MgZr(SO4)3 [R3c, #161], electrons as charge carriers by HSE06+SOC → Seebeck coefficient at 600 K (doping 1e+18 per cm³) -756 μV/K, Seebeck coefficient at 600 K (doping 1e+19 per cm³) -557 μV/K, Seebeck coefficient at 600 K (doping 1e+20 per cm³) -358 μV/K, Seebeck coefficient at 600 K (doping 1e+21 per cm³) -155 μV/K
Ba2Cu2O5 [Pna2_1, #33], electrons as charge carriers by HSE06+SOC (remark: The electrons are so heavy that they may hop rather than move in bands, which the calculation assumes) → Seebeck coefficient at 600 K (doping 1e+18 per cm³) -772 μV/K, Seebeck coefficient at 600 K (doping 1e+19 per cm³) -573 μV/K, Seebeck coefficient at 600 K (doping 1e+20 per cm³) -375 μV/K, Seebeck coefficient at 600 K (doping 1e+21 per cm³) -178 μV/K